[r2SCAN meta-GGA] Ba2Mg4Zn3Al [P-4m2]: Bader partial charge averaged over Ba sites = 1.16 e, Bader partial charge averaged over Mg sites = 1.21 e, Bader partial charge averaged over Zn sites = -1.83 e, Bader partial charge averaged over Al sites = -1.68 e
[r2SCAN meta-GGA] calcium tetraboride (CaB4) [P4/mbm, tetragonal]: Bader partial charge averaged over Ca sites = 1.45 e, Bader partial charge averaged over B sites = -0.36 e
[r2SCAN meta-GGA] Sr2GdRuO6 [C2/m]: Bader partial charge averaged over Sr sites = 1.63 e, Bader partial charge averaged over Gd sites = 2.09 e, Bader partial charge averaged over Ru sites = 2.15 e, Bader partial charge averaged over O sites = -1.25 e
[r2SCAN meta-GGA] Zn2OSe [I-42d, tetragonal]: Bader partial charge averaged over Zn sites = 1.06 e, Bader partial charge averaged over O sites = -1.26 e, Bader partial charge averaged over Se sites = -0.86 e
[r2SCAN meta-GGA] AlIn2Ag8 [C2/m, monoclinic]: Bader partial charge averaged over Ag sites = -0.25 e, Bader partial charge averaged over In sites = 0.42 e, Bader partial charge averaged over Al sites = 1.13 e
[r2SCAN meta-GGA] Nb4VSi3 [I4/mcm]: Bader partial charge averaged over Nb sites = 0.78 e, Bader partial charge averaged over V sites = 0.73 e, Bader partial charge averaged over Si sites = -1.28 e
[r2SCAN meta-GGA] BaCaAu2P2 [P-3m1]: Bader partial charge averaged over Ba sites = 1.36 e, Bader partial charge averaged over Ca sites = 1.48 e, Bader partial charge averaged over Au sites = -0.61 e, Bader partial charge averaged over P sites = -0.82 e
[r2SCAN meta-GGA] LaGaN [R-3m]: Bader partial charge averaged over La sites = 1.78 e, Bader partial charge averaged over Ga sites = -0.08 e, Bader partial charge averaged over N sites = -1.70 e